DFT results

According to r²SCAN, an O atom (neighbours Ga at 1.85 Å (which has 3 O), Zn at 1.99 Å (4 O), In at 2.22 Å (6 O); 2.9 Å from the defect) at an O vacancy holding one H (charge 0; as H on metal; the missing O was bonded to 3 In and 1 Ga; nearest metals Zn at 1.7 Å, Ga at 1.8 Å, In at 2.5 Å, Zn at 2.9 Å and Zn at 3.5 Å) in amorphous In-Ga-Zn oxide (In:Ga:Zn = 3:1:2) (remark: a learned potential made the glass; this form is never the stable one in HSE06) has a N_s↑ − N_s↓ in the atom's PAW sphere of 0.006 electrons and a p-orbital spin population in the atom's PAW sphere of 0.052 electrons. According to HSE06, Mo on Al's site in YAG (Y3Al5O12) [Ia-3d] (on the 16a site with 6 O neighbours at a mean 1.92 Å) (remark: less sure for a partly filled d or f shell; the host's gap may be too narrow) has a trap level E_t − E_v (3+/2+) of 1.51 eV, a trap depth E_c − E_t (3+/2+) of 4.78 eV, a trap level E_t − E_v (2+/+) of 2.47 eV, a trap depth E_c − E_t (2+/+) of 3.83 eV, a trap level E_t − E_v (+/0) of 3.51 eV and a trap depth E_c − E_t (+/0) of 2.78 eV. At the r2SCAN + harmonic transition-state theory level, an As dangling bond (backed by one As, one Ga and one In) near the interface of Al2O3 on As-terminated In0.5Ga0.5As(001) (1.4 Å into the In0.5Ga0.5As from interface 2, the lower As-terminated (001) face of In0.5Ga0.5As against Al2O3, total charge 0, reaction: As• + NH3 → As-NH2 + H) (remark: one path at one site in one model; the bonds that change differ from those named; the released atom ends up bonded, not free; the products have a lower arrangement; only H's modes are counted, with one too many at the saddle; no tunnelling; not checked against measurements) shows a k_r,H/k_r,D at 125 °C of 1.4 and a k_r,H/k_r,D at 400 °C of 1.2. According to HSE06 on r2SCAN+rVV10 geometries, 2H-WS2 (P63/mmc) with P on 1.56% of the S sites (5.7×10²⁰ cm⁻³) (bulk layered crystal, periodic array of neutral dopants, at the undoped r2SCAN+rVV10 lattice, no spin-orbit coupling) (remark: this method missed its lab check) has an optical m* (undoped host, RBA, same hole density p) of 0.715 m_e and an unscreened free-carrier plasma energy from rigid emptying of the undoped host's valence bands to the same hole concentration of 1.05 eV. According to B3LYP-D4/C-PCM, the fourth transition state in the aqueous cleavage of the Si-N bond of SiF3-NHSiH3 (a cluster model of silicon nitride) by water (helped by H2SO4) (3 further explicit waters, etchant at 1 mol/L, its parts already together, associative path; at this point: 2 H transfers) has a d(Si–N) for the bond to the leaving group of 1.948 Å and an absolute value of the imaginary frequency of 616 cm^-1. According to PBEsol on HSE06 geometries, an O vacancy (charge 0; 3.1 Å into the amorphous Al2O3 from the interface; nearest its centre are Al at 1.4 Å, Al at 1.6 Å and O at 2.4 Å) in a stack of bilayer of a-ZrO2 on top of a-Al2O3 (remark: atoms' shifts narrowly missed their lab check; one small model of the interface; includes a wider rearrangement of the stack) has an Al 2p ΔBE due to the defect (initial state, single atom, r = 1.4 Å from the defect centre) of -0.21 eV, an Al 2p ΔBE due to the defect (initial state, single atom, r = 1.6 Å from the defect centre) of 0.00 eV, an O 1s ΔBE due to the defect (initial state, single atom, r = 2.4 Å from the defect centre) of 0.22 eV, a defect-induced O 1s XPS binding energy shift in the initial-state approximation, averaged over 2 atoms located 2.5 Å from the center of the defect of 0.14 eV, an Al 2p ΔBE due to the defect (initial state, single atom, r = 2.5 Å from the defect centre) of 0.59 eV and a defect-induced initial-state O 1s binding-energy shift for one atom 2.6 Å from the defect center (lower-valued of 2 site types at that distance) of -0.05 eV. According to r2SCAN+rVV10, aluminum-substituted tetragonal ZrO2 (P42/nmc) with a cation doping level of 12.5%, a compensating vacancy concentration of 3.12% of O sites and sequential dopant filling of adjacent cation layers parallel to (010) of the ferroelectric phase (fully relaxed Zr28Al4O62 supercell) has an average Born effective charge of Al of 3.22 e, an average Born effective charge of Zr of 5.31 e and an average Born effective charge of O of -2.61 e. According to RPBE//rev-vdW-DF2, *SiHF2 → *SiHF + *F over Mo(111) (remark: not checked against measurements) has a reaction energy with each species adsorbed separately of -0.25 eV. At the ωB97M-V/C-PCM//B3LYP-D4 level, Si–N bond scission by aqueous HF/HCl in the SiN_x model cluster Si(OH)3-NHSiH3 (microsolvated by 3 additional H2O, c(preassociated etchant) = 1 mol/L, associative path) (remark: this method missed its lab check; the change with temperature is unreliable; ωB97M-V's Si-N barriers are far below those from measured etch rates) shows a log10 of the Eyring rate constant per bond (s⁻¹) at 80 °C and 1 M preassociated etchant of 8.8. According to r2SCAN-D4//ωB97X-D3(BJ), gaseous V(NEtMe)2⁻ (quintet, anion of: bis(ethylmethylamido)vanadium) (remark: the triplet is spin-contaminated, so the true gap may differ much) has a ΔE_elec(triplet − quintet) of 0.42 eV. According to ωB97M-V//ωB97X-D3(BJ), electron ionization of gaseous C2F5 with neutral loss of CF3 to leave CF2⁺ and 2 free electrons (parent molecule: pentafluoroethyl radical) (remark: not checked against measurements) has a reaction threshold energy from thermochemistry at 0 K of 13.77 eV. According to r²SCAN, interstitial N in Ti [P63/mmc] (under 1 bar each of NH3 and H2, if no compound forms) (remark: this method missed its lab check on heats of solution; beyond the dilute limit, so only a formal value) has a log10 of the equilibrium concentration of dissolved N in atoms per host atom at 100 °C of 49.3, a log10 of the equilibrium concentration of dissolved N in atoms per host atom at 400 °C of 27.9 and a log10 of the equilibrium concentration of dissolved N in atoms per host atom at 800 °C of 18.1.